Calculated properties

ThAg2P2 (space group P-3m1) by r²SCAN => computed band gap 1.2 eV
AlCrIrO₆ (space group P4₂nm) by HSE => computed band gap 0.7 eV
Ca3Mn2Cu2P4 (space group P-3m1) by HSE => computed band gap 0.5 eV
Gd₂TiO₅ (space group Pnma) by HSE => computed band gap 5.1 eV